r2SCAN+U+rVV10 run on VSbO₅ [P2₁2₁2₁] finished: compression modulus = 49 GPa
r²SCAN run on ZnScGaO₄ [P2/m] finished: formation energy from the elements = -2.59 eV/atom
HSE06 run on NaSrPaZrO₆ [Pc] finished: computed bandgap = 5.42 eV
the study of a defect (r2SCAN, against HSE06's band edges) run on Cu₂SiS₃ [Imm2], Hᵢ defect finished: mid-gap defect formation energy in the most favourable chemical-potential limit = 1.68 eV